{"compound": "bare Co(0001) slab", "system": "bis(ethylcyclopentadienyl)ruthenium adsorbed on a full inhibitor layer of bis(dimethylamino)dimethylsilane (bound by SiMe2(NMe2)2 → SiC6H17N2* + ½ H2; 0.7 per nm²), cell footprint 1.47 nm², gas pressure set to 10 Pa", "method": "transition-state theory on optB88-vdW//r2SCAN+rVV10", "remark": "not checked against measurements; the inhibitors move aside, over an unknown barrier; with estimated vibrations", "base-10 logarithm of the equilibrium fractional coverage of the intact adsorbate at 250 °C, without reactions": -6.6}
{"compound": "amorphous TiO₂ with 4.1 OH/nm²", "system": "HfCl4 adsorbed on a full inhibitor layer of acetic acid (bound by AcOH + OH* → C2H3O2* + H2O; 4.1 per nm²), less one molecule per cell,, cell footprint 1.46 nm², gas pressure set to 10 Pa", "method": "transition-state theory on optB88-vdW//r2SCAN+rVV10", "remark": "not checked against measurements; one patch of a glass that a learned potential made; with estimated vibrations", "base-10 logarithm of the equilibrium fractional coverage of the intact adsorbate at 250 °C, without reactions": -1.8}
{"compound": "amorphous SiO₂ with 4.1 OH/nm²", "system": "WCl5 adsorbed on a full inhibitor layer of acetic acid (bound by AcOH + OH* → C2H3O2* + H2O; 3.4 per nm²), cell footprint 1.45 nm², gas pressure set to 10 Pa", "method": "transition-state theory on optB88-vdW//r2SCAN+rVV10", "remark": "not checked against measurements; one patch of a glass that a learned potential made; the slab has a lower form; with estimated vibrations", "base-10 logarithm of the equilibrium fractional coverage of the intact adsorbate at 400 °C, without reactions": -3.9}
{"compound": "bare W(110) slab", "system": "tris(dimethylamino)silane adsorbed on a full inhibitor layer of (dimethylamino)trimethylsilane (bound by SiMe3(NMe2) → SiC5H14N* + ½ H2; 2.0 per nm²), less one molecule per cell,, cell footprint 1.48 nm², gas pressure set to 10 Pa", "method": "transition-state theory on optB88-vdW//r2SCAN+rVV10", "remark": "not checked against measurements; with estimated vibrations", "base-10 logarithm of the equilibrium fractional coverage of the intact adsorbate at 250 °C, without reactions": -3.8}
{"compound": "bare Ru(0001)", "system": "tricarbonyl(1,3-cyclohexadiene)ruthenium adsorbed on a full inhibitor layer of butanethiol (bound by BuSH → C4H9S* + ½ H2; 5.7 per nm²), 1.57 nm² cell, gas at 10 Pa", "method": "transition-state theory on r2SCAN+rVV10", "remark": "not checked against measurements; with estimated vibrations", "base-10 logarithm of the equilibrium fractional coverage of the intact adsorbate at 250 °C, without reactions": -10.5}
{"compound": "amorphous HfO₂ with 6.7 OH/nm²", "system": "(cyclopentadienyl)tris(dimethylamido)hafnium adsorbed on a full inhibitor layer of ethanethiol (bound by EtSH + OH* → C2H5S* + H2O; 3.3 per nm²), less one molecule per cell,, cell footprint 1.19 nm², gas pressure set to 10 Pa", "method": "transition-state theory on optB88-vdW//r2SCAN+rVV10", "remark": "not checked against measurements; one patch of a glass that a learned potential made; with estimated vibrations", "base-10 logarithm of the equilibrium fractional coverage of the intact adsorbate at 250 °C, without reactions": -1.7}
{"compound": "β-Si3N4(0001) with 6.0 OH and 6.0 NH per nm²", "system": "aniline adsorbed, 1.50 nm² cell, gas at 10 Pa", "method": "transition-state theory on ωB97M-V//r2SCAN+rVV10", "remark": "not checked against measurements; the slab has a lower form", "base-10 logarithm of the equilibrium fractional coverage of the intact adsorbate at 250 °C, without reactions": -6.1}
{"compound": "amorphous Al₂O₃ with 7.2 OH/nm²", "system": "MoO2Cl2 adsorbed on a full inhibitor layer of bis(dimethylamino)dimethylsilane (bound by SiMe2(NMe2)2 + H* → SiC4H12N* + C2H7N; 1.8 per nm²), cell footprint 1.11 nm², gas pressure set to 10 Pa", "method": "transition-state theory on rev-vdW-DF2//r2SCAN+rVV10", "remark": "not checked against measurements; one patch of a glass that a learned potential made; the slab has a lower form; with estimated vibrations", "base-10 logarithm of the equilibrium fractional coverage of the intact adsorbate at 400 °C, without reactions": -4.7}
{"compound": "amorphous MoO₃ with 4.1 OH/nm² (model of the native oxide on Mo)", "system": "methoxo(methyl)bis(methylcyclopentadienyl)hafnium adsorbed, cell footprint 1.46 nm², gas pressure set to 10 Pa", "method": "transition-state theory on optB88-vdW//r2SCAN+rVV10", "remark": "not checked against measurements; a lower, reacted state exists; an electron probably moves on adsorption; one patch of a glass that a learned potential made", "base-10 logarithm of the equilibrium fractional coverage of the intact adsorbate at 250 °C, without reactions": -3.0}
{"compound": "bare Cu(111)", "system": "tricarbonyl(trimethylenemethane)ruthenium adsorbed on a full inhibitor layer of methanesulfonic acid (bound by MeSO3H → CH3SO3* + ½ H2; 5.4 per nm²), 1.48 nm² cell, gas at 10 Pa", "method": "transition-state theory on rev-vdW-DF2//r2SCAN+rVV10", "remark": "not checked against measurements; the reference layer relaxed to a lower form; with estimated vibrations", "base-10 logarithm of the equilibrium fractional coverage of the intact adsorbate at 250 °C, without reactions": -10.5}
{"compound": "clean (100) surface of TiN", "system": "H2 adsorbed on a full inhibitor layer of pyridine (bound by pyridine → C5H4N* + ½ H2; 4.5 per nm²), cell footprint 1.78 nm², gas pressure set to 10 Pa", "method": "transition-state theory on rev-vdW-DF2//r2SCAN+rVV10", "remark": "r2SCAN+rVV10 missed its lab check on layers' densities and losses", "base-10 logarithm of the equilibrium fractional coverage of the intact adsorbate at 250 °C, without reactions": -9.4}
{"compound": "bare Mo(110)", "system": "bis(tert-butylimido)bis(dimethylamido)molybdenum adsorbed on a full inhibitor layer of 3-hexyne (bound by hexyne → C6H9* + ½ H2; 3.3 per nm²), 1.54 nm² cell, gas at 10 Pa", "method": "transition-state theory on optB88-vdW//r2SCAN+rVV10", "remark": "not checked against measurements; its electronic state is in doubt; with estimated vibrations", "base-10 logarithm of the equilibrium fractional coverage of the intact adsorbate at 250 °C, without reactions": -7.1}
{"compound": "amorphous Ta₂O₅ with 4.7 OH/nm²", "system": "tetrakis(dimethylamido)hafnium adsorbed on a full inhibitor layer of (dimethylamino)trimethylsilane (bound by SiMe3(NMe2) + H* → SiC3H9* + C2H7N; 3.9 per nm²), less one molecule per cell,, cell footprint 1.27 nm², gas pressure set to 10 Pa", "method": "transition-state theory on rev-vdW-DF2//r2SCAN+rVV10", "remark": "not checked against measurements; one patch of a glass that a learned potential made; the slab has a lower form; with estimated vibrations", "base-10 logarithm of the equilibrium fractional coverage of the intact adsorbate at 250 °C, without reactions": -10.7}
{"compound": "native oxide of Co metal (wurtzite CoO(0001) model, 5.7 bridging OH groups per nm²)", "system": "bis(ethylcyclopentadienyl)ruthenium adsorbed on a full inhibitor layer of acetylacetone (enol) (bound by Hacac + OH* → C5H7O2* + H2O; 2.8 per nm²), less one molecule per cell,, cell footprint 1.40 nm², gas pressure set to 10 Pa", "method": "transition-state theory on r2SCAN+rVV10", "remark": "not checked against measurements; with estimated vibrations", "base-10 logarithm of the equilibrium fractional coverage of the intact adsorbate at 250 °C, without reactions": -6.7}
{"compound": "hydroxylated m-ZrO₂(1̄11) slab carrying 4.5 bridging OH per nm²", "system": "dicarbonyl(methylcyclopentadienyl)(nitrosyl)molybdenum adsorbed, cell footprint 1.33 nm², gas pressure set to 10 Pa", "method": "transition-state theory on HSE06-D3(BJ)//r2SCAN+rVV10", "remark": "not checked against measurements", "base-10 logarithm of the equilibrium fractional coverage of the intact adsorbate at 250 °C, without reactions": -4.1}
{"compound": "bare Pt(111) slab", "system": "ethanol adsorbed, cell footprint 1.07 nm², gas pressure set to 10 Pa", "method": "transition-state theory on rev-vdW-DF2//r2SCAN+rVV10", "remark": "this method missed its lab check on desorption; its electronic state is in doubt", "base-10 logarithm of the equilibrium fractional coverage of the intact adsorbate at 250 °C, without reactions": -6.6}